First-principles data

Tersoff (force field) predicts that orthorhombic ordered Si$_{0.5}$Ge$_{0.5}$ [Ama2] has a lowest zone-center optical phonon frequency (negative if imaginary) of 125.7 cm^-1.